Calculated properties

Crystal  System  Theory  Remark  Result
an isolated pair of neutral Sb and Cs atoms  lowest electronic state found, relative to the separate atoms  scalar-relativistic r²SCAN  not checked against measurements  interaction energy (0.35 Å apart) 10021.0 eV; interaction energy (0.4 Å apart) 7023.3 eV; interaction energy (0.45 Å apart) 5043.9 eV; interaction energy (0.5 Å apart) 3721.1 eV; interaction energy (0.6 Å apart) 2074.4 eV; interaction energy (0.7 Å apart) 1239.3 eV
an isolated pair of neutral Cu and Se atoms  lowest electronic state found, relative to the separate atoms  scalar-relativistic PBE0  not checked against measurements  interaction energy (0.6 Å apart) 863.6 eV; interaction energy (0.7 Å apart) 502.6 eV; interaction energy (0.8 Å apart) 290.9 eV; interaction energy (0.9 Å apart) 166.6 eV; interaction energy (1 Å apart) 98.27 eV; interaction energy (1.1 Å apart) 59.57 eV